Simulation summary

compound	symmetry	system	theory	remark	vacancy–solute binding energy, positive for attraction [eV]
intermetallic OsAl	Pm$\bar{3}$m	vacancy-mediated iron diffusion, on Os's site, paired with a vacancy of Os	RPBE on r2SCAN geometries	not checked against measurements	0.09
niobium boride NbB$_{2}$	P6/mmm	vacancy-mediated germanium diffusion, on Nb's site, paired with a vacancy of Nb	PBEsol on r2SCAN geometries	not checked against measurements	0.11
ZrB2	P6/mmm	Bi migration by the vacancy mechanism, on Zr's site, paired with a vacancy of Zr	RPBE on r2SCAN geometries	not checked against measurements; may not be converged with the cell's size	0.50
ruthenium silicide RuSi	Pm$\bar{3}$m	vacancy-mediated tin diffusion, on Si's site, paired with a vacancy of Si	RPBE on r2SCAN geometries	not checked against measurements	0.35
tantalum boride TaB$_{2}$	P6/mmm	vacancy-mediated lanthanum diffusion, on Ta's site, paired with a vacancy of Ta	optB86b-vdW on r2SCAN geometries	not checked against measurements	-0.01
titanium nitride Ti$_{2}$N	P4$_{2}$/mnm	vacancy-mediated yttrium diffusion, on Ti's site, paired with a vacancy of Ti	RPBE on r2SCAN geometries	not checked against measurements	0.34
intermetallic Ru$_{2}$Al$_{3}$	I4/mmm	vacancy-mediated calcium diffusion, on Ru's site, paired with a vacancy of Ru	RPBE on r2SCAN geometries	not checked against measurements	1.31
ZrN	Fm-3m	Pd migration by the vacancy mechanism, on N's site, paired with a vacancy of N	RPBE on r2SCAN geometries	not checked against measurements	0.02